Within HSE06+D3(BJ), a 2D sheet of gallium(II) telluride is found to have a calculated band gap of 2.10 eV. Cs2PbCdBr6 [Pmm2] was studied in DFT-PBE, where its volume equals 38.4 Å3/atom. LiMg6CrO8 [P4/mmm] was studied in DFT-PBEsol, where its net spin moment equals 0.19 Bohr magnetons per atom. Within PBE+D3(BJ), ordered W0.5Mo0.5SSe [P3m1] (+4.5% biaxial strain in the (0001) plane) is found to have a lowest optical-branch frequency at the BZ center (negative for an imaginary mode) of 27.52 cm^-1. PtCoB2 [I-4m2] (+1% biaxial strain in the (001) plane) was studied in CHGNet 0.3.0 (machine-learned potential), where its volume equals 9.5 Å3/atom. CaGa4O7 [C2/c] (+2% biaxial strain in the (001) plane, other dimensions held) was studied in GFN1-xTB (tight binding), where its energy difference ΔE with respect to the unstrained lattice equals 5.749 meV per atom and its mean in-plane stress (negative in compression) equals 3.318 GPa. TiTaNbCo9 [P4mm] (-1% biaxial strain in the (001) plane) was studied in PW91, where its volume equals 11.6 Å3/atom. K2PNO6 [Pm] was studied in DFT-PBEsol, where its calculated band gap equals 3.00 eV. CaMgAsI [Pmm2] was studied in HSE06@PBE, where its calculated band gap equals 1.72 eV. HfZrNbN3 [P3m1] (+3% uniaxial strain along [0001]) was studied in PET-OMAD-S (machine-learned potential), where its energy difference ΔE with respect to the unstrained lattice equals 7.352 meV per atom and its uniaxial tensile stress (negative in compression) equals 6.582 GPa. Within DFT-PBEsol, GaAl2PAs2 [Cm] is found to have an isotropic aggregate V_P of 5.899 km s⁻¹, a speed of sound (shear waves, polycrystal) of 3.343 km s⁻¹ and a θ_D^el of 395.1 K. In the lab, unstrained NiF2 (tetragonal, P42/mnm) shows a = 4.651, c = 3.084 Å and a density of 4.7 g/cm³. rutile-type nickel(II) fluoride (-1.2% biaxial strain in the (001) plane) was studied in DFT-PBEsol, where its unit-cell parameter a equals 4.581 Å, its cell parameter along the c axis equals 3.078 Å, its mass density equals 4.971 g/cc, its average nearest-neighbor distance equals 1.967 Å, its min. Ni–1NN distance equals 1.967 Å and its maximum first-shell bond length around nickel equals 1.997 Å. Within DFT-PBE, Au6BSi2 [P-62m] is found to have a volume of 17.2 Å3/atom. In experiments on unstrained In2O3 (bixbyite, Ia-3), the density is 7.17 g/cm³ (theoretical (X-ray) density). Within DFT-PBEsol, indium(III) oxide [C2/m] (-1% uniaxial strain along [001]) is found to have a unit-cell parameter a of 12.18 Å, a b of 3.324 Å, a cell parameter along the c axis of 6.795 Å, a mass density of 6.987 g/cc, an average nearest-neighbor distance of 2.086 Å and a min. In–1NN distance of 2.066 Å. Within DFT-r2SCAN, Sr3Hf2SnO9 [P4/mmm] (at 7.5 GPa) is found to have a directionally averaged hole effective mass (harmonic mean) of 1.285 m0. Within DFT-PBE, ordered Cd0.5Zn0.5Se [R3m] (remark: without LO-TO splitting) is found to have a highest optical phonon frequency at Γ of 199 cm^-1. Ta3Mn8Hg [Cm] was studied in DFT-PBE, where its unit-cell parameter a equals 8.305 Å, its b equals 4.815 Å, its cell parameter along the c axis equals 7.977 Å and its conventional unit-cell parameter β equals 90.10 degrees. Cs4SnPI3 [P-6m2] was studied in SevenNet-l3i5+D3(BJ) (machine-learned potential) (remark: without LO-TO splitting), where its highest optical phonon frequency at Γ equals 294 cm^-1. β-yttrium pyrosilicate [C2/m] (+1.6% uniaxial strain along [001]) was studied in HSE06@PBE, where its calculated smallest direct gap equals 6.611 eV. Experiment gives unstrained CrTe (NiAs type, P63/mmc) an ordered moment of 2.45 μB (for Cr). NiAs-type chromium monotelluride [P63/mmc] (+2% uniaxial strain along [11-20]) was studied in DFT-HSE06, where its largest local magnetic moment (spin contribution) equals 3.918 Bohr magnetons. ScNbGe4 [I422] was studied in PET-OMat-S (machine-learned potential) (remark: without LO-TO splitting), where its highest optical phonon frequency at Γ equals 318 cm^-1. niobium phosphide [Pnma] was studied in DFT (LDA), where its volume equals 15.7 Å3/atom. NaGaSe2 [I-42d] was studied in PET-OMat-S (machine-learned potential) (remark: without LO-TO splitting), where its highest optical phonon frequency at Γ equals 239 cm^-1. Within PET-OMat-S (machine-learned potential), SnSi4Ge5 [I-4m2] (-3.6% biaxial strain in the (001) plane, other dimensions held) (remark: without LO-TO splitting) is found to have a highest optical phonon frequency at Γ of 418 cm^-1. Cr3GaO [Pm-3m] (at 15 GPa) was studied in DFT-r2SCAN, where its DOS within ~0.2 eV of E_F equals 0.711 states/eV per atom. Within DFT-HSE06, PbGe3Se4 [Cm] (-1% biaxial strain in the (010) plane) is found to have a calculated band gap of 0.51 eV. Sr2MnFeO6 [P4/mmm] was studied in MACE-MPA-0 (machine-learned potential), where its volume equals 11.9 Å3/atom. Sr2ZrPbO6 [P4/mmm] (on the lattice of Ba2ZrPbO6) was studied in DFT-PBE, where its calculated smallest direct gap equals 1.497 eV. HMnO2 [Cmcm] (on the lattice of HCoO2) was studied in DFT-r2SCAN, where its DOS within ~0.2 eV of E_F equals 0.415 states/eV per atom, its spin polarization P close to the Fermi level equals 99.95 % and its largest local magnetic moment (spin contribution) equals 3.743 Bohr magnetons. CoNiSi4 [R-3m] (-1.5% uniaxial strain along [0001]) was studied in DFT-PBEsol, where its volume equals 12.5 Å3/atom. Within DFT-PBE, CsY2CuS4 [Cmcm] (remark: doubtful: it includes the strain energy of another functional's geometry) is found to have a ΔE_f of -1.66 eV/atom. ordered Sn0.375Ge0.625 [P3m1] (-1% uniaxial strain along [1-100]) was studied in PET-OMat-S+D3(BJ) (machine-learned potential), where its energy difference ΔE with respect to the unstrained lattice equals 0.680 meV per atom and its uniaxial tensile stress (negative in compression) equals -0.778 GPa.